{"compound": "freestanding ZrO2 membrane with (100) faces and 6 cation layers, derived from the polar oIII polymorph (Pca2_1)", "system": "polar axis c, 1×2 cell, bare, doped with 1 Ge for Zr per 51 Å² cell, dopants in the second cation layer", "method": "PBEsol on r2SCAN+rVV10 geometries", "remark": "the same calculation in r2SCAN+rVV10 missed its lab check; includes the doped film's leaving its phase; includes the doped film's leaving its phase with the dopants in the middle", "segregation energy from the film's middle (negative if favorable) [eV per Ge]": -0.010}